Computed values

| formula | symmetry | case | method | E(ε) − E(0) [meV per atom] | ⟨σ∥⟩ (tension positive) [GPa] |
|---|---|---|---|---|---|
| LiYPCl | R3m | +0.75% biaxial strain in the (0001) plane | PET-MAD-S 1.6+D3(BJ) (machine-learned potential) | 0.837 | 0.833 |